Calculated properties

Compound, System, Functional, Remark, Result
clean β-Si3N4(10-10) slab, "surface Si atom (bonded to 3 N, and to N of the adsorbate; 0.2 Å above the adsorbate-free surface's top heavy atom) beside intact adsorbed aniline, adsorbate coverage of 0.76 per nm²", HSE06 ΔSCF on r²SCAN+rVV10 geometries, "its lab check passed, but had no case like this; at best metastable, as a reacted form is lower; a bond of the surface opens", "Si 2p3/2 binding energy (referenced to the vacuum level of the adsorbate-free surface, calibrated to one measured line) 108.38 eV; XPS chemical shift of Si 2p3/2 from the substrate component 0.95 eV"
(2×2) adatom and rest-atom reconstruction of bare Si(111), "surface Si atom (bonded to 3 Si, and to Ga of the adsorbate; 1.1 Å below the adsorbate-free surface's top heavy atom) beside reacted GaMe3 (split into C2H6Ga (on Si) and CH3 (on Si)), adsorbate coverage of 0.65 per nm²", r²SCAN ΔSCF on r²SCAN+rVV10 geometries, "its lab check passed, but had no case like this; the real surface's full reconstruction is left out; other products may be lower", "Si 2p3/2 binding energy (referenced to the vacuum level of the adsorbate-free surface, calibrated to one measured line) 103.89 eV; XPS chemical shift of Si 2p3/2 from the substrate component -0.18 eV; Si 2p3/2 initial-state shift vs. the substrate line -0.29 eV; final-state (screening) contribution to the Si 2p3/2 binding energy shift from the substrate line 0.11 eV"
clean (110)-oriented InP surface, "Si atom (in Cl3Si; bonded to 3 Cl, and to P of the surface) of the adsorbed product of the step Si2Cl6 → SiCl3* + SiCl3* (SiCl3 = trichlorosilyl), adsorbate coverage of 0.68 per nm²", PBEsol ΔSCF on r²SCAN+rVV10 geometries, "its lab check passed, but had no case like this; the product may have lower forms", "Si 2p3/2 binding energy (referenced to the vacuum level of the adsorbate-free surface, calibrated to one measured line) 107.68 eV"
"OH-terminated m-HfO2(-111) (terminal OH: 2.3 nm⁻², bridging OH: 2.3 nm⁻²)", "Si atom (in H3OSi; bonded to 2 H and O, and to 2 O of the surface) of the adsorbed product of the step O-SiH2(NEt2)* + H2O → O-SiH2(OH)* + HNEt2 (earlier: SiH2(NEt2)2 binds at O-H and loses NEt2 as HNEt2), adsorbate coverage of 0.76 per nm²", r²SCAN ΔSCF on r²SCAN+rVV10 geometries, "its lab check passed, but had no case like this; the product may have lower forms", "Si 2p3/2 binding energy (referenced to the vacuum level of the adsorbate-free surface, calibrated to one measured line) 106.65 eV"
α-cristobalite SiO2(101) surface with 4.9 single silanol groups per nm², "Si atom (in C3H9O2Si; bonded to 2 O and C, and to O of the surface) of the adsorbed product of the step O-H* + SiMe(OMe)3 → O-SiMe(OMe)2* + MeOH, adsorbate coverage of 0.61 per nm²", HSE06 ΔSCF on r²SCAN+rVV10 geometries, "its lab check passed, but had no case like this; the product may have lower forms", "Si 2p3/2 binding energy (referenced to the vacuum level of the adsorbate-free surface, calibrated to one measured line) 108.19 eV; XPS chemical shift of Si 2p3/2 from the substrate component -0.50 eV"
bare TiN(100), "Si atom (bonded to 3 H, and to 2 Ti of the surface) of intact adsorbed SiH3, coverage 0.86 per nm²", r²SCAN ΔSCF on r²SCAN+rVV10 geometries, "its lab check passed, but had no case like this", "EB(Si 2p3/2) (EF = 0, calibrated to one experimental line) 99.81 eV"
amorphous Al2O3 with 7.2 F per nm², "Si atom (bonded to 2 N and 2 C) of intact adsorbed SiMe2(NMe2)2, coverage 0.90 per nm²", PBEsol ΔSCF on r²SCAN+rVV10 geometries, "its lab check passed, but had no case like this; one small patch, and a learned potential made the glass; the surface is metastable, as it has a lower form", "Si 2p3/2 binding energy (referenced to the vacuum level of the adsorbate-free surface, calibrated to one measured line) 108.36 eV"
clean Si0.5Ge0.5(100)-p(2×2) with buckled dimers, "surface Si atom (bonded to 2 Ge, and to 2 O of the adsorbate; 1.2 Å below the adsorbate-free surface's top heavy atom) beside reacted O2 (split into O (on Si) and O (on Ge and Si)), adsorbate coverage of 0.82 per nm²", PBEsol ΔSCF on r²SCAN+rVV10 geometries, one random arrangement of the alloy; other products may be lower, "Si 2p3/2 binding energy (referenced to the vacuum level of the adsorbate-free surface, calibrated to one measured line) 105.66 eV; XPS chemical shift of Si 2p3/2 from the substrate component 1.37 eV"
"hydroxylated wurtzite ZnO(0001), with 5.6 bridging OH per nm²", "Si atom (in C6H16NSi; bonded to 2 H and N, and to O of the surface) of reacted SiH3(NiPr2) (split into C6H16NSi (on O) and H (on Zn)), coverage 0.92 per nm²", r²SCAN ΔSCF on r²SCAN+rVV10 geometries, "its lab check passed, but had no case like this; the slab has an unscreened polarization field; the slab's own field lowers the top's lines by roughly 0.2 eV against the substrate's; other products may be lower", "Si 2p3/2 binding energy (referenced to the vacuum level of the adsorbate-free surface, calibrated to one measured line) 104.33 eV"
C-type (bixbyite) In2O3(111) without adsorbates, "Si atom (in H2ISi; bonded to 2 H and I, and to O of the surface) of reacted SiH2I2 (split into H2ISi (on O) and I (on In)), adsorbate coverage of 0.56 per nm²", r²SCAN ΔSCF on r²SCAN+rVV10 geometries, "its lab check passed, but had no case like this; other products may be lower", "Si 2p3/2 binding energy (referenced to the vacuum level of the adsorbate-free surface, calibrated to one measured line) 107.44 eV"
bare TiSi2 (001) substrate (C54 phase), "Si atom (bonded to H and 3 N) of intact adsorbed SiH(NMe2)3, adsorbate coverage of 0.64 per nm²", RPBE ΔSCF on r²SCAN+rVV10 geometries, "its lab check passed, but had no case like this; the thin slab distorts; the surface is metastable, as it has a lower form; the hole is probably overscreened in this small cell", "EB(Si 2p3/2) (EF = 0, calibrated to one experimental line) 101.94 eV; XPS chemical shift of Si 2p3/2 from the substrate component 2.86 eV"
pristine rutile TiO2(110), "Si atom (in Cl3Si; bonded to 3 Cl, and to Ti of the surface) of the adsorbed product of the step Si2Cl6 → SiCl3* + SiCl3* (SiCl3 = trichlorosilyl), adsorbate coverage of 0.87 per nm²", PBEsol ΔSCF on r²SCAN+rVV10 geometries, "its lab check passed, but had no case like this; the product may have lower forms", "Si 2p3/2 binding energy (referenced to the vacuum level of the adsorbate-free surface, calibrated to one measured line) 106.89 eV"